Calculated properties

Within r²SCAN ΔSCF on r²SCAN+rVV10 geometries, a Cl atom (bonded to Si, and to Hf of the surface; Cl-Si 2.14 Å, Cl-surface Hf 2.96 Å) of intact adsorbed SiMeCl3 on HfO2(-111) (monoclinic, hydroxylated, 2.3 terminal OH nm⁻² + 2.3 bridging OH nm⁻²) (adsorbate coverage of 0.76 per nm²) (remark: its lab check passed, but had no case like this; at best metastable, as a reacted form is lower) is found to have a core-level Cl 2p3/2 binding energy (from the vacuum level of the adsorbate-free surface, calibrated to one measured line) of 204.93 eV.